First-principles data

We ran r2SCAN on Ge1 Si7 Ta1 W3 (#8) (+4.5% [010] uniaxial strain) and found that its lattice constant a is 8.509 Å, its lattice constant b is 3.379 Å, its lattice constant c is 12.42 Å, its density is 9.764 g/cm³, its mean distance to the nearest neighbour is 2.610 Å and its shortest distance from Si to its first shell of neighbours is 2.581 Å.